underdense amorphous InGaZnO4 of density 5.24 g/cm³, O atom (bonded to 2 Ga and 2 Zn; 2.96 Å from the defect) at interstitial H (charge -1; as H on metal; nearest metals In at 1.7 Å, Ga at 2.7 Å, Zn at 3.0 Å, Zn at 3.3 Å and Ga at 3.5 Å) by HSE06 on r2SCAN geometries (remark: such values missed their lab check; a learned potential made the glass; usually not the lowest form at this charge) → C_Q (e²qQ/h) of ¹⁷O -2.91 MHz